amorphous SiO2 with 4.1 OH/nm², reaction O-H* + HfCp(OMe)3 → O-Hf(C5H5)(OMe)2* + MeOH (HfCp(OMe)3 = (cyclopentadienyl)trimethoxohafnium), 1.45 nm² periodic slab, gas held at 10 Pa
functional: transition-state theory on r2SCAN+rVV10
remark: this method missed its lab check on sticking probabilities; one patch of a glass that a learned potential made; the slab has a lower form
log10(r_net / s⁻¹) per site at 150 °C, competing reactions neglected: 4.1
log10(r_net / s⁻¹) per site at 250 °C, competing reactions neglected: 4.1
log10(r_net / s⁻¹) per site at 350 °C, competing reactions neglected: 3.5
log10(r_net / s⁻¹) per site at 450 °C, competing reactions neglected: 2.4

aqueous cleavage of the B-N bond of B(OH)2-NHB(NH2)2 (a cluster model of boron nitride) by acid hydrolysis with H3O⁺, 3 extra explicit H2O, [etchant] = 1 M, associative pathway
functional: ωB97M-V/C-PCM//B3LYP-D4
remark: this method missed its lab check
complexation free energy at 25 °C (reactant complex minus separated reactants): -12.3 kJ/mol
G(TS1) − G(separated reactants) for B–O formation at 25 °C: 29.3 kJ/mol
ΔG of the first intermediate (adduct) vs. separated reactants at 25 °C: 19.0 kJ/mol
Gibbs free energy of the second transition state (H transfer) relative to the separated reactants at 25 °C: 29.6 kJ/mol
second-intermediate free energy referenced to the free reactants (adduct, 25 °C): 17.2 kJ/mol
ΔG(separated reactants → product complex) at 25 °C: -33.0 kJ/mol

the reaction BH2F* → BHF* + H* on Rh(211)
functional: rev-vdW-DF2
remark: this method missed its lab check; further bonds break past the saddle; the top lies below the separated reactants or products
forward activation barrier from the adsorbed reactant: 0.03 eV
transition-state level on the energy profile, with the gas-phase reactant as zero: -2.05 eV

reaction CHNH* → CNH* + H* on Si-terminated ZrSi2(021) (axes c < a < b)
functional: RPBE//rev-vdW-DF2
forward activation barrier from the adsorbed reactant: 1.18 eV

β-Si3N4(0001) with 6.0 NH2 and 6.0 NH per nm², etch step (*N)2(*NH)SiF + H2O(g) + H2O(g) → (*N)2SiF(OH)···*NH2 + H2O(g) (H2O adding across the Si-N back bond (to *NH), with a second H2O as the proton's relay), 1.50 nm² cell
functional: transition-state theory on rev-vdW-DF2//r2SCAN+rVV10
remark: r2SCAN+rVV10 missed its lab check on barriers; a lower path may exist
log10 of the first-order rate constant in s⁻¹ for reaction of the adsorbed reactant at 25 °C: -16.5
log10 of the first-order rate constant in s⁻¹ for reaction of the adsorbed reactant at 250 °C: -4.6
log10 of the first-order rate constant in s⁻¹ for reaction of the adsorbed reactant at 600 °C: 1.7

amorphous-phase InGaZnO4, O atom (bonded to 2 In and 1 Ga; 3.23 Å from the defect) at an O vacancy holding two H (charge 0; as two H on metals; the missing O was bonded to 2 In and 1 Zn; nearest metals In at 2.0 Å, In at 2.4 Å, Zn at 3.2 Å, Ga at 3.3 Å and Ga at 3.6 Å)
functional: LAK on r2SCAN geometries
remark: such values missed their lab check; a learned potential made the glass
C_Q(¹⁷O): 2.90 MHz

N2H4 adsorbed on an amorphous Al2O3 surface carrying 7.2 F per nm², molecularly adsorbed at 0.90 per nm²
functional: rev-vdW-DF2//r2SCAN+rVV10
remark: not checked against measurements; one small patch, and a learned potential made the glass; the surface is metastable, as it has a lower form
adsorption energy (negative if bound): -1.76 eV

amorphous Ga2O3, Ga atom (neighbours O at 1.81, 1.86, 1.93 and 1.98 Å; nearest metal Ga at 2.94 Å; 4.92 Å from the defect) at an O vacancy (charge +1; the missing O was bonded to 3 Ga; nearest metals Ga at 1.8 Å, Ga at 1.8 Å, Ga at 1.9 Å, Ga at 3.4 Å and Ga at 3.5 Å)
functional: LAK on r2SCAN geometries
remark: a learned potential made the glass; this form is never the stable one in HSE06
s-like net spin within the atom's PAW radius: 0.002 electrons
p-projected spin density integrated over the atomic PAW sphere: 0.002 electrons
d-orbital spin population in the atom's PAW sphere: 0.001 electrons

gaseous TaH2F, name: fluorodihydridotantalum
functional: CCSD(T)//ωB97X-D3(BJ)
remark: not checked against measurements
ionization energy without geometry relaxation: 8.16 eV
adiabatic ionization energy: 7.91 eV
E(neutral) − E(anion) with both at the neutral equilibrium geometry: 0.67 eV

amorphous In-Ga oxide (In:Ga = 1:2), O atom (neighbours Ga at 1.90 Å (which has 4 O), Ga at 2.06 Å (5 O), Ga at 2.09 Å (5 O), In at 2.32 Å (6 O); 2.08 Å from the defect) at an O vacancy holding one H (charge +1; as H on metal; the missing O was bonded to 1 In and 3 Ga; nearest metals Ga at 2.1 Å, Ga at 2.1 Å, In at 2.2 Å, Ga at 2.4 Å and Ga at 3.2 Å)
functional: r²SCAN
remark: such values missed their lab check; a learned potential made the glass
C_Q(¹⁷O): 3.27 MHz
asymmetry ηQ of the quadrupole coupling tensor: 0.29

PtLi (P-6m2, No. 187)
functional: LAK
remark: not checked against measurements
ballistic conductance per unit area across the (0001) plane: 0.242 ×10¹⁵ S/m²
ballistic conductance per unit area across the (10-10) plane: 0.899 ×10¹⁵ S/m²
ballistic conductance per unit area across the (11-20) plane: 0.949 ×10¹⁵ S/m²
ballistic conductance per unit area across the (10-11) plane: 0.803 ×10¹⁵ S/m²
⟨G/A⟩ in the ballistic limit, averaged over all plane normals: 0.769 ×10¹⁵ S/m²

*AlF → *Al + *F on the mixed Al/Ir-terminated IrAl(110) surface
functional: r2SCAN+rVV10//rev-vdW-DF2
remark: the same calculation in rev-vdW-DF2 missed its lab check
forward activation barrier from the adsorbed reactant: 1.90 eV
transition-state level on the energy profile, with the gas-phase reactant as zero: -1.89 eV

bare Pt(111) surface, reaction BuPO3H2 → O2P(OH)Bu* + H* (by O-H scission; BuPO3H2 = butylphosphonic acid), in-plane cell area 1.07 nm²
functional: rev-vdW-DF2//r2SCAN+rVV10
remark: not checked against measurements; its electronic state is in doubt
reaction energy before product desorption, relative to the separated reactants: -1.05 eV

unimolecular gas-phase decomposition of La(OH)2 to La(OH) + OH
functional: r2SCAN-D4//ωB97X-D3(BJ)
remark: not checked against measurements
BDE at 0 K: 5.12 eV

pristine Co(0001), N atom (bonded to 3 Co of the surface) of reacted NF3 (split into N (on Co) and 3 × F (on Co)), coverage = 1.19/nm2
functional: r2SCAN ΔSCF on r2SCAN+rVV10 geometries
remark: not checked against measurements; other products may be lower
N 1s BE shift from N with 3 bonded F neighbors in NF3 vapor (WF of the adsorbate-free surface added): -12.97 eV
initial-state N 1s binding energy shift (vs. N bound to 3 F in gaseous NF3, work function of the adsorbate-free surface added): -6.79 eV
relaxation contribution to the N 1s chemical shift relative to N bonded to 3 F in the free NF3 molecule, after addition of the adsorbate-free substrate's work function: -6.18 eV

AuCa (Cmcm, No. 63), r2SCAN-relaxed structure, a < c < b
functional: r²SCAN
ballistic conductance per unit area across the (001) plane: 0.636 ×10¹⁵ S/m²
ballistic conductance per unit area across the (100) plane: 0.396 ×10¹⁵ S/m²
ballistic conductance per unit area across the (010) plane: 0.483 ×10¹⁵ S/m²
ballistic conductance per unit area across the (110) plane: 0.416 ×10¹⁵ S/m²
ballistic conductance per unit area across the (101) plane: 0.566 ×10¹⁵ S/m²
ballistic conductance per unit area across the (011) plane: 0.622 ×10¹⁵ S/m²

the reaction MoONCl3* + H* → MoONCl2* + HCl* on Mo/N-terminated β-Mo2N(001)
functional: harmonic transition-state theory on r2SCAN+rVV10//rev-vdW-DF2
remark: the same calculation in rev-vdW-DF2 missed its lab check on barriers; the saddle is mainly another motion than the bond's breaking
base-10 logarithm of the per-site forward rate constant in s⁻¹ at 200 °C and unit coverages: -10.9
base-10 logarithm of the per-site forward rate constant in s⁻¹ at 300 °C and unit coverages: -6.5
base-10 logarithm of the per-site forward rate constant in s⁻¹ at 400 °C and unit coverages: -3.4
log10 of the backward rate constant in site⁻¹ s⁻¹ at 300 °C and unit coverages: -3.2

magnesium- and zirconium-codoped wurtzite GaN, with 4.17% and 4.17% of cation sites occupied, respectively, fully relaxed, single Ga44Mg2Zr2N48 SQS
functional: r2SCAN+rVV10
remark: not checked against measurements
kt²: 2.6 %

PF3 on CoSi(100) with mixed Co/Si termination, slab cell with a surface area of 1.17 nm²
functional: optB88-vdW//rev-vdW-DF2
remark: not checked against measurements; at best metastable in rev-vdW-DF2; a forced packing, past saturation
average chemisorption or physisorption energy per adsorbate at 6.0 per nm², negative if bound: -1.32 eV

gaseous Zn(CF3)2⁺, doublet, cation of: bis(trifluoromethyl)zinc
functional: ωB97X-D3(BJ)
Hirshfeld partial charge on zinc: 0.62 e
least positive Hirshfeld charge on one trifluoromethyl ligand: 0.18 e
most positive Hirshfeld charge on one trifluoromethyl ligand: 0.19 e
Hirshfeld spin population on the Zn atom: -0.03
lowest Hirshfeld spin population on one trifluoromethyl ligand: 0.50
highest Hirshfeld spin population on one trifluoromethyl ligand: 0.52

Al_i in amorphous MgSiO3, net charge +3, Fermi energy at midgap, cell average over ground-state sites
functional: HSE06 on r2SCAN geometries
remark: not checked against measurements; a learned potential made the glass
E_sol vs. isolated Al atom: -6.61 eV

splitting of CCHCHCCHCC* into co-products CHCCHCC* and CHC* on the (110) face of molybdenum
functional: harmonic transition-state theory on r2SCAN+rVV10//rev-vdW-DF2
remark: the same calculation in rev-vdW-DF2 missed its lab check on barriers
base-10 logarithm of the forward reaction rate constant in s⁻¹ at 200 °C: 3.9
base-10 logarithm of the forward reaction rate constant in s⁻¹ at 300 °C: 5.5
base-10 logarithm of the forward reaction rate constant in s⁻¹ at 400 °C: 6.6
log10 of the backward rate constant in site⁻¹ s⁻¹ at 300 °C and unit coverages: -1.7

otherwise H-terminated Ge(001)-(2×1), reaction SiH3Cl(g) → SiH2Cl* + H* (dissociative adsorption) at the two atoms of one dimer (bare Ge and bare Ge), in-plane supercell area 2.56 nm²
functional: rev-vdW-DF2//r2SCAN+rVV10
remark: r2SCAN+rVV10 missed its lab check on barriers
forward reaction barrier from the adsorbed state: 0.59 eV
relative energy of the transition state (zero = separated reactants): 0.22 eV
reverse reaction barrier: 1.58 eV
overall activation energy, largest rise from any state to a later one: 0.59 eV

reaction of H3O⁺(aq) with the Y2O3 model cluster YCl2(H2O)-OY(OH)2(H2O) that hydrolyzes the Y–O bond, hydrolytic pathway, 1 M etchant, 3 added explicit waters
functional: ωB97M-V/SMD//B3LYP-D4
remark: this method missed its lab check; includes the metal's uptake of water; the metal may hold too few waters; forms with a further bridge, which can be much lower, were left out
complexation free energy at 25 °C (reactant complex minus separated reactants): -163.9 kJ/mol
relative Gibbs free energy of the Y–O cleavage TS at 25 °C (separated reactants = 0): -104.7 kJ/mol
ΔG(separated reactants → product complex) at 25 °C: -108.8 kJ/mol